Calculated properties

We ran r2SCAN+U+rVV10 on CuCdVO4 (space group No. 63) and found that its bulk modulus B_0 is 124 GPa.
When the (10-14) surface of Bi2SiSe4 (space group R3m) is calculated with r2SCAN+rVV10 (remark: may be polar), the specific surface energy is 0.41 J m-2.
When Y2ZrN3 (space group C2/m) (spin-orbit: if heavy) is calculated with linear response in r2SCAN, the λ_e-ph is 0.38.
We ran r2SCAN+rVV10 on claudetite II (As2O3) and found that its calculated min. direct gap is 3.86 eV. Measurements on it find a band gap of 4.0 eV (monoclinic).
We ran DFT (r2SCAN) on TaAl2(0 1 3) (space group No. 62) and found that its vacuum work function is 4.55 eV.
We ran DFT (r2SCAN) on SnW2O8(0 1 1) (space group No. 13) and found that its specific surface energy is 0.48 J m-2.
We ran r2SCAN, with independent particles on Ca2Pd4In3 (space group No. 64) and found that its extinction coefficient k of the film at 365 nm is 2.14 and its real part of the film's complex refractive index at 365 nm is 1.49.
When Ba2MgO3 (space group No. 15) is calculated with a photodiode's simulation (drift-diffusion, with HSE06's gap and AMSET on r2SCAN's bands) (remark: for evenly absorbed light, since the calculation absorbs none), the photodiode 3 dB bandwidth is 0.26 GHz and the saturation photocurrent per unit area is 141.1 A/cm².
When K2ZnTiO4 (space group Pca21) is calculated with hybrid DFT (HSE06), the E_form is -2.26 eV atom⁻¹.
When Cu4Au3Al2(0 0 1) (space group No. 2) is calculated with DFT (r2SCAN), the vacuum work function is 4.86 eV.
When AlTi2O5 (space group C2/m) is calculated with DFT (r2SCAN), the bulk modulus B_0 is 203 GPa.
When V2AlC MAX phase (space group P63/mmc) is calculated with phonons alone in PBEsol, at 300 K, the electron λ_mfp(300 K) is 8.1 nm.